DFT results

| Crystal | Symmetry | Functional | Result |
|---|---|---|---|
| Mg8Ga3 | P-1 | r2SCAN meta-GGA | mean Bader charge (Mg) 1.38 e; mean Bader charge (Ga) -3.69 e |
| Ca2Ni3ZnSi4 | No. 115 | r2SCAN meta-GGA | mean Bader charge (Ca) 1.37 e; mean Bader charge (Ni) -0.75 e; mean Bader charge (Zn) -0.01 e; mean Bader charge (Si) -0.12 e |
| Sr2RhSb2 | No. 12 | r²SCAN+rVV10 | mean Bader charge (Sr) 1.36 e; mean Bader charge (Rh) -0.93 e; mean Bader charge (Sb) -0.90 e |
| C30H20Cd3N14S12 | No. 2 | r²SCAN+rVV10 | mean Bader charge (Cd) 1.19 e; mean Bader charge (C) 0.31 e; mean Bader charge (N) -1.39 e; mean Bader charge (H) 0.23 e; mean Bader charge (S) 0.16 e |
| PbSnAt4 | No. 10 | r²SCAN+rVV10 | mean Bader charge (Pb) 0.85 e; mean Bader charge (Sn) 0.81 e; mean Bader charge (At) -0.42 e |
| Fr3RbS2 | No. 115 | r²SCAN+rVV10 | mean Bader charge (Fr) 0.74 e; mean Bader charge (Rb) 0.79 e; mean Bader charge (S) -1.50 e |
| CoNi2Zn8 | Immm | r2SCAN meta-GGA | mean Bader charge (Co) -0.18 e; mean Bader charge (Ni) -0.42 e; mean Bader charge (Zn) 0.13 e |
| Ba2SrBiO6 | No. 163 | r2SCAN meta-GGA | mean Bader charge (Ba) 1.59 e; mean Bader charge (Sr) 1.63 e; mean Bader charge (Bi) 2.55 e; mean Bader charge (O) -1.23 e |
| Fe2VSe4 | No. 12 | r2SCAN meta-GGA | mean Bader charge (Fe) 0.90 e; mean Bader charge (V) 1.31 e; mean Bader charge (Se) -0.78 e |
| CsScCl2F2 | No. 123 | r²SCAN+rVV10 | mean Bader charge (Cs) 0.86 e; mean Bader charge (Sc) 2.21 e; mean Bader charge (Cl) -0.76 e; mean Bader charge (F) -0.77 e |
| C8H5CuN7O2 | No. 2 | r²SCAN+rVV10 | mean Bader charge (Cu) 1.22 e; mean Bader charge (C) 0.39 e; mean Bader charge (O) -1.23 e; mean Bader charge (N) -0.35 e; mean Bader charge (H) 0.11 e |
| Ta10Ge6C | P-31m | r2SCAN meta-GGA | mean Bader charge (Ta) 0.96 e; mean Bader charge (Ge) -1.27 e; mean Bader charge (C) -1.96 e |
| K3Ba2UTe6 | C2/m | r²SCAN+rVV10 | mean Bader charge (K) 0.80 e; mean Bader charge (Ba) 1.40 e; mean Bader charge (U) 1.81 e; mean Bader charge (Te) -1.17 e |
| SrAuSb | P-6m2 | r²SCAN+rVV10 | mean Bader charge (Sr) 1.46 e; mean Bader charge (Au) -0.94 e; mean Bader charge (Sb) -0.52 e |
| MnS2O6F2 | P-3 | r²SCAN+U+rVV10 | mean Bader charge (Mn) 1.67 e; mean Bader charge (S) 4.11 e; mean Bader charge (O) -1.41 e; mean Bader charge (F) -0.72 e |
| Na2CeCdO4 | P2/m | r2SCAN meta-GGA | mean Bader charge (Na) 0.87 e; mean Bader charge (Ce) 2.26 e; mean Bader charge (Cd) 1.22 e; mean Bader charge (O) -1.30 e |